Simulation summary

formula; space group; system; method; remark; result
pristine (101̄0) surface of wurtzite ZnO; -; ordered monolayer of the carboxylic acid C3H6O2 (R-COOH → RCOO* + H*, R = ethyl, H* on a surface anion), coverage 2.98 molecules nm⁻², 1 per surface cell; rev-vdW-DF2; not checked against measurements; "SAM formation energy per molecule vs the unfunctionalized surface and gas-phase precursor (negative if exothermic) -2.42 eV; SAM formation energy per area vs the unfunctionalized surface and gas-phase precursor (favorable when negative) -7.2 eV/nm²"
4H-SiC; P63mc; Cl on C's site next to interstitial H, on the quasi-cubic site of C, net spin 1 μB at charge +1 and 0 μB at charge 0, in a metastable form at charge 0; r²SCAN; "depends on the cell's size; such barriers missed their lab check, and real ones can be far lower"; "classical barrier to electron trapping by the defect in charge state +1, from configuration-coordinate curves 0.00 eV; Marcus barrier for electron capture in charge state +1 0.00 eV"
amorphous SiO₂ surface carrying 4.1 × 10¹⁴ OH/cm²; -; "band of the Si-O stretch of OH bonded to Si (the lower in wavenumber of 2 such; one mode per cell) at the reacting site after the step O-H* + SiMe3(NC4H8) → O-SiMe2(NC4H8)* + CH4, 1.5 nm² supercell"; rev-vdW-DF2; "one small patch, and a learned potential made the glass; the product may have lower forms"; mean bond length ⟨r⟩ of the stretching bonds 1.639 Å
single free layer of graphene; -; one impact of a neutral 50 eV Ar atom, normally incident, aimed 0.76 Å from one top-layer C atom and 0.86 Å from another, substrate temperature 0 K, depths relative to the highest substrate atom, negative above it; r2SCAN molecular dynamics; one trajectory, not a mean; "rise in potential energy 0.8 fs into the simulation -0.03 eV; rise in potential energy 5 fs into the simulation 0.29 eV; rise in potential energy 9.2 fs into the simulation 2.87 eV; rise in potential energy 13.7 fs into the simulation 12.52 eV; rise in potential energy 18 fs into the simulation 22.36 eV; rise in potential energy 19.3 fs into the simulation 23.64 eV"
amorphous In-Ga oxide (In:Ga = 1:2); -; "O atom (bonded to 1 In and 2 Ga; 3.46 Å from the defect) at an O vacancy holding two H (charge +2; as one H on metal and a hydroxyl; the missing O was bonded to 3 Ga; nearest metals Ga at 1.8 Å, Ga at 2.3 Å, Ga at 2.7 Å, Ga at 3.0 Å and Ga at 3.0 Å)"; HSE06 on r2SCAN geometries; "such values missed their lab check; a learned potential made the glass"; ¹⁷O quadrupolar coupling constant C_Q 4.46 MHz
heavily Al-doped GaN (P6₃mc) at a doping level of 6.1×10²⁰ cm⁻³ (1.39% of Ga replaced); -; neutral dopants on a regular lattice, r2SCAN cell of the dopant-free crystal; r²SCAN; not checked against measurements; "⟨Δa/a⟩ expected on full cell relaxation -0.043 %; relative change in lattice parameter c on relaxing the cell -0.049 %; relative linear expansion perpendicular to c expected on cell optimization -0.040 %; ratio of linear lattice strain to dopant concentration, ε/N -0.70 Å³; computed change in Eg due only to the lattice strain from the dopants 0.009 eV"
SiHCl₃ on the bare (0001) facet of hexagonal La₂O₃; -; molecularly adsorbed at 0.83 per nm²; r2SCAN+rVV10; at best metastable, as a reacted form is lower in r2SCAN+rVV10; "q_ads (Bader, net) 0.01 e; vacuum level shift ΔE_vac due to adsorption 1.48 eV"
cubic Dy₂O₃; -; Se(O); DD-RSH-CAM; "the host's gap may be too wide; 4f levels left out"; "transition level (+4/+2) above Ev 2.19 eV; transition level (+4/+2) below Ec 4.54 eV; transition level (+2/0) above Ev 2.81 eV; transition level (+2/0) below Ec 3.91 eV; acceptor level (0/-1) above Ev 6.07 eV; acceptor level (0/-1) below Ec 0.66 eV"
ZnEt2 adsorbed on bare IrO2(110); -; coverage 0.83 per nm², intact; rev-vdW-DF2; "the thin slab distorts; at best metastable, as a reacted form is lower in r2SCAN+rVV10"; shortest bond from adsorbate H to surface Ir 1.83 Å
GaAs; -; Kᵢ, in the energetically most favorable arrangement on its migration route; r²SCAN; this method missed its lab check; elastic dipole P at charge +1, Fermi level at the valence band maximum, with Pij = P δij (positive for expansion of the host) 14.1 eV
cubic Y₂O₃; #206; Bi(Y), Y site with 6 O ligands, mean bond length 2.28 Å, net spin moment 0 μB when the charge is -2 and 1 μB when it is -3, metastable geometry at charge -3; r²SCAN; "one charge is never the lowest (negative U); one charge would lose its carrier to a band; such values missed their lab check"; "E(q = -2, Req of q = -3) − E(q = -2, Req of q = -2) 1.45 eV; S (q = -2, from the q = -3 geometry) 59; ħΩ (charge -2, -2/-3 configuration coordinate) 21 meV; ħΩ (charge -3, -2/-3 configuration coordinate) 18 meV"
attack of two HF molecules in water that cleaves the W–O bond of WO₂(OH)-OWO₂OH (a molecular model of WO₃); -; reactants plus 3 explicit H2O, preformed etchant complex conc. 1 M, incoming group attaches to the metal first; r2SCAN-D4/SMD//B3LYP-D4; "this method missed its lab check; includes the metal's uptake of water; the metal may hold too few waters; forms with a further bridge, which can be much lower, were left out"; Gibbs free energy of the product complex relative to the separated reactants at 25 °C -53.0 kJ/mol
free-standing rs-MgO(100) (bulk space group Fm-3m, thickness of 7 cation layers); -; bare 3×3 supercell of 79 Å² with 1 Zn substituting for Mg, dopants at mid-film; LDA on r2SCAN+rVV10 geometries; not checked against measurements; "solution energy (taking up wurtzite ZnO and giving off rock-salt MgO) 0.139 eV per Zn; absolute change in vacuum-level offset upon doping 0.00 eV"
TS2 (Si(OH)₃-OSi(OH)₃ + HF, Si–O cleavage, SiO₂ cluster model, aq.); -; "1 further explicit water, etchant at 1 mol/L, associative path; at this point: H transfer"; B3LYP-D4/C-PCM; -; "length of the Si–O bond to the leaving group 1.721 Å; imaginary frequency magnitude 257 cm⁻¹"
amorphous-phase TiSi₂O₆; -; one NO molecule; PBE0-D3(BJ) on r2SCAN+rVV10 geometries; "not checked against measurements; a learned potential made the glass; the search can miss sites where the gas takes an electron or reacts; in some cells counted from a lower form of the glass"; incorporation energy at the lowest-energy site (relative to the isolated gas species, negative if bound, median of 5 supercells) -0.30 eV
parallel bilayer of WSi2N4 with its upper layer shifted 1/6 of the cell's long diagonal from AbBcBbA AbBcBbA stacking; -; under a vertical pressure of 4 GPa, sites lettered from the bottom, anions in capitals, AbBcBbA BcCaCcB is at 1/3; r2SCAN+rVV10; not checked against measurements; "energy (enthalpy) relative to AbBcBbA BcCaCcB stacking 79.94 meV per unit cell; vdW gap d_vdW (atomic plane to atomic plane) 2.949 Å; change in electrostatic potential from the bottom vacuum to the top vacuum 60.7 mV"
CH3CC adsorbed on Si-terminated MnP-type RhSi(011) (axes b < a < c) precovered with 15.2 Si per nm²; -; 1.58 nm² cell; rev-vdW-DF2; -; "shortest C–Si bond length between adsorbate and surface 1.90 Å; longest intra-adsorbate C-C bond length 1.53 Å; r(C–H) within the adsorbate 1.10 Å"
Sn_Zn near the a-Al₂O₃/a-InGaZn₄O₇ interface; -; 3-coordinated site (all O) in amorphous Al₂O₃, 0.3 Å away from interface 2; HISS; "one site in one model; shallow levels aren't counted"; "stable charge state q at EF = EV (amorphous InGaZn₄O₇) 2 e; thermodynamically stable charge state for EF at the a-InGaZn₄O₇ CBM 0.00 e"
amorphous-phase LaAlO₃; -; reaction Al-O + H2 → Al-H + H-O of one molecule with one Al-O bond, at the transition state, for one typical 1.81 Å Al–O bond, with the attacked Al bonded to 5 O and the leaving O to 2 Al and 1 La at 114° and 125° to the bond; r2SCAN+rVV10; "a learned potential made the glass; other bonds change too; the attacked bond doesn't fully break"; "net Bader charge of the aluminum atom under attack 2.50 e; Bader charge of the leaving oxygen -1.51 e; Bader charge q of the attacking H from the incoming molecule -0.56 e; Bader charge q(H) of the transferred atom 0.50 e"
OH⁻-mediated Ge–Si bond scission in the SiGe model cluster Ge(SiH₃)(OH)₂-SiH₃ in water; -; no further explicit solvent waters, etchant at 1 M, associative pathway; PBE0-D3(BJ)/SMD//B3LYP-D4; "this method missed its lab check; with so few waters the separated reactants lie too high, so the etchant seems too reactive"; Gibbs free energy of the product complex relative to the separated reactants at 25 °C -38.0 kJ/mol
cassiterite (SnO2); -; Sn-site Re, spin state with total moment 0 μB for defect charge +3 and 1 μB for defect charge +2; HSE06; -; "mass-weighted displacement ΔQ between charge states +3 and +2 2.23 amu^½ Å; largest atom displacement on changing charge state, +3/+2 0.10 Å"
non-crystalline In–Ga–Zn oxide with [In]:[Ga]:[Zn] = 1:4:1; -; hydroxyl's O at interstitial H (charge +1); LAK ΔSCF on r2SCAN geometries; "a learned potential made the glass; without the cell's charged background, about 0.2 eV higher per unit of positive charge; some sites include a lasting rearrangement of the glass"; "mean O 1s binding-energy shift of the 3 sites coordinated by 1 In and 2 Ga, referenced to the mean for O in the defect-free film 1.57 eV; mean O 1s core-level binding-energy shift over the 4 sites bonded to 1 In, 1 Ga and 1 Zn (relative to the O mean in the defect-free film) 1.64 eV"
VSi₂; #180; B bound to the Si vacancy, B coordinated by 5 Si and 5 V, vacancy formation energy included, B from B₂H₆ releasing H₂, removed Si referenced to elemental Si; RPBE on rescaled r2SCAN geometries; not checked against measurements; "energy of solution ΔE_sol (ZPE not included) 1.42 eV; solution energy E_sol with r²SCAN ZPE 1.05 eV"
Nb(110) + 4.3 I/nm² (adsorbed on the bare surface); -; surface unit cell of 0.92 nm²; r2SCAN+rVV10; -; "Q_Bader (mean) of added I bound to 2 Nb -0.59 e; mean I-Nb bond distance for added I coordinated to 2 Nb 2.852 Å"